Simulation summary

* Rb₅Cl₄I in P4/mmm, no. 123: PET-MAD-S 1.6 (machine-learned potential) V/N 37.9 A^3/atom
* NaNCO in R3m, no. 160, [0001] axis strained by +2.4%, remaining dimensions unchanged: DFT-PBE calculated band gap 4.39 eV
* W₃SO₁₂ in Pmmm, no. 47: DFT-r2SCAN density of states within about 0.4 eV of the Fermi energy 0.194 states/eV per atom
* zinc-blende mercuric selenide in F4̄3m, no. 216, +1.2% (111) biaxial strain: DFT (LDA) frequency of the lowest Γ-point optical mode (negative values denote imaginary frequencies) 132.4 cm⁻¹
* LiLaRu₂O₆ in P4/mmm, no. 123, 10 GPa: PET-OMat-S (machine-learned potential) V/N 11.5 A^3/atom
* InScAl₂N₄ in Pm, no. 6: PET-OMat-S (machine-learned potential) V/N 12.7 A^3/atom
* Al₂PAs in R3m, no. 160, +0.5% (0001) biaxial strain: GFN1-xTB (tight binding) V/N 21.6 A^3/atom
* WCrAs₂Cl₂ in P6̄m2, no. 187: PBE+D3(BJ) V/N 17.1 A^3/atom